First-principles data

KLiTa2O6 [R32], at 3 GPa by LAK → theoretical band-gap energy 3.4 eV
Al2BrP, isolated sheet by PBE → theoretical band-gap energy 0.5 eV